Calculated properties

| formula | case | theory | remark | result |
|---|---|---|---|---|
| short-circuited W(110)/Pca2_1-Hf0.5Zr0.5O2(001)/W(110) heterostructure | 6 cation planes thick, ordered alloy, bcc W strained to fit the film, abrupt single-domain model, polarization counted from cubic fluorite | r²SCAN+rVV10 | not checked against measurements; the film is so thin that its interfaces distort its middle | zero-field Pz of the mid-film structure (cubic fluorite reference) 59.2 μC/cm2; displacement field D in the middle of the film 60.1 μC/cm2; out-of-plane strain ε33 at the film's midplane (reference: bulk at the same in-plane lattice) -0.5 % |
| tetragonal PbTiO3(001) thin film (space group P4mm) with platinum (001) top and bottom electrodes shorted together | 17 cation planes thick, ending in PbO, fcc Pt strained to fit the film, single domain, with Ba in place of all the outermost cations at its top interface, polarized toward the top interface | r²SCAN+rVV10 | not checked against measurements; carriers spilled into the film in r2SCAN+rVV10, so barriers and fields reflect a pinned band edge, not the interface | normal component of the zero-field polarisation for the structure at the film's mid-thickness 72.0 μC/cm2; displacement field D in the middle of the film 69.7 μC/cm2 |
| a shorted capacitor of polar (Pca21) Hf0.5Zr0.5O2 (111) between Ru(0001) electrodes | 6 cation planes thick, ordered alloy, hcp Ru strained to fit the film, abrupt single-domain model, polarization counted from cubic fluorite, with Al in place of all the outermost cations and 1/2 O removed for each outermost cation at its top interface, polarized away from the top interface | r²SCAN+rVV10 | not checked against measurements | zero-field Pz of the mid-film structure (cubic fluorite reference) 32.8 μC/cm2; displacement field D in the middle of the film 32.9 μC/cm2; out-of-plane strain ε33 at the film's midplane (reference: bulk at the same in-plane lattice) 0.1 %; bulk ⟨Δz⟩ (mean out-of-plane polar cation–anion offset) 0.17 Å |